Calculated properties

Q: What does MACE-MPA-0 (machine-learned potential) give for 4H-germanium carbide (+2% biaxial strain in the (0001) plane)?
A: The lowest optical phonon at the zone centre (negative if imaginary) is 109.3 cm⁻¹.

Q: What does PET-MAD-S 1.6+D3(BJ) (machine-learned potential) give for Zn4MgCaAs4 (P2/m, #10)?
A: The lowest optical phonon at the zone centre (negative if imaginary) is 64.09 cm⁻¹.

Task: estimate the MACE-MPA-0 (machine-learned potential) result for cubic barium titanium oxide (Pm-3m, #221) (-4.5% biaxial strain in the (001) plane).
Answer: lowest optical phonon at the zone centre (negative if imaginary) -284.4 cm⁻¹

Q: What does PET-OMAD-S (machine-learned potential) give for VTi2Hf2N5 (R-3m, #166)?
A: The lowest optical phonon at the zone centre (negative if imaginary) is 102.0 cm⁻¹.

Task: estimate the LDA result for ordered Ge0.75Si0.25 (P-4m2, #115) (-2% biaxial strain in the (100) plane).
Answer: lowest optical phonon at the zone centre (negative if imaginary) 82.70 cm⁻¹

Task: estimate the PBE+D3(BJ) result for HfZrS4 (P2/m).
Answer: lowest optical phonon at the zone centre (negative if imaginary) 64.14 cm⁻¹

Q: What does SevenNet-l3i5 (machine-learned potential) give for InMn2Sb (P-6m2, #187)?
A: The lowest optical phonon at the zone centre (negative if imaginary) is 47.63 cm⁻¹.

Task: estimate the PBEsol result for Al3Sn (Pm-3n).
Answer: lowest optical phonon at the zone centre (negative if imaginary) -39.78 cm⁻¹